ScPd6Au (#123) / r2SCAN / Sc-3d N(E_F) per eV per Sc atom: 0.34 / Pd-4d N(E_F) per eV per Pd atom: 0.89 / Au-5d N(E_F) per eV per Au atom: 0.22